Simulation summary

| Compound | Case | Theory | Remark | Bader charge of the reacting Pd atom at the transition state [e] | Bader charge of the reacting S atom at the transition state [e] | Bader charge of the reacting F atom at the transition state [e] |
|---|---|---|---|---|---|---|
| bare Pd(111) | etch step SF6(g) → F (on 1 Pd) + F (on 3 Pd) + SF4 (on 1 Pd), where the SF4 is held only through its F, with no bond from its S to the surface (SF6 breaking its S-F bond), 1.05 nm² cell | r²SCAN+rVV10 | r2SCAN+rVV10's magnetism here may be an artefact | 0.16 | 3.10 | -0.57 |